First-principles data

Crystal  Symmetry  Functional  Result
Ga4PAs2Sb  Cm, no. 8  DFT (PBEsol)  average distance from Ga to its 4 nearest neighbors 2.479 Å
AlGa3PBi2Sb  Cm  DFT (PBEsol)  average distance from Ga to its 4 nearest neighbors 2.623 Å; average distance from Al to its 4 nearest neighbors 2.632 Å
GaAlIn6As4Sb4  Pm, no. 6  DFT (PBE)  average distance from Ga to its 4 nearest neighbors 2.659 Å; average distance from Al to its 4 nearest neighbors 2.655 Å
AlGaIn2O6  Cm, no. 8  DFT (PBE)  average distance from Ga to its 4 nearest neighbors 1.960 Å; average distance from In to its 4 nearest neighbors 2.132 Å
AlGa3B2P6  Pm  DFT (PBE)  average distance from Ga to its 4 nearest neighbors 2.337 Å; average distance from Al to its 4 nearest neighbors 2.356 Å
Sb3Ga3P2As4  Cm, no. 8  DFT (PBEsol)  average distance from Ga to its 4 nearest neighbors 2.453 Å
AlGaAsSb  Cm, no. 8  DFT (PBEsol)  average distance from Ga to its 4 nearest neighbors 2.557 Å
GaAl2In3S3Se3  Cm, no. 8  PBE+D3(BJ)  average distance from Ga to its 4 nearest neighbors 2.520 Å; average distance from Al to its 4 nearest neighbors 2.468 Å
GaAl2B3N6  Cm, no. 8  DFT (PBEsol)  average distance from Ga to its 4 nearest neighbors 1.873 Å; average distance from Al to its 4 nearest neighbors 1.825 Å
Ga2AlIn5P3Sb5  Pm, no. 6  DFT (r2SCAN)  average distance from Ga to its 4 nearest neighbors 2.606 Å; average distance from Al to its 4 nearest neighbors 2.561 Å
GaAlIn2N4  Pm, no. 6  DFT (PBE)  average distance from Ga to its 4 nearest neighbors 2.001 Å; average distance from Al to its 4 nearest neighbors 1.943 Å
GaAl3C2O2  Pm, no. 6  PBE+D3(BJ)  average distance from Ga to its 4 nearest neighbors 2.011 Å; average distance from Al to its 4 nearest neighbors 1.956 Å